rev-vdW-DF2 predicts that an ordered monolayer of the amine C10H6F17N (R-NH2 → RNH2*, R = 1H,1H,2H,2H-perfluorodecyl) on bare monoclinic ZrO2(-111) (3.38 molecules per nm², 3 per cell) has a number of gauche dihedrals in the tail chains of 0 per cell, an average number of bonds formed with the substrate of 1 per molecule and an avg. bond length, adsorbate N to substrate Zr of 2.45 angstrom. r2SCAN meta-GGA predicts that In impurity in TaN (P-6m2) (chemical potentials bounded by the elemental phases or spontaneous vacancy formation, competing compounds not considered) (remark: not checked against measurements) has an equilibrium interstitial diffusion activation energy Q in the Ta-rich limit, measured from its lowest-energy site of 14.05 eV and an equilibrium interstitial diffusion activation energy Q in the N-rich limit, measured from its lowest-energy site of 16.71 eV.